[r²SCAN] Ni7PdPt4 (space group P-1): states at Fermi level with spin-orbit coupling = 1.12 per eV per atom
[r²SCAN] AsCrLaO (space group P4/nmm, no. 129): mean interband ε2 from 800 to 2500 nm = 7.2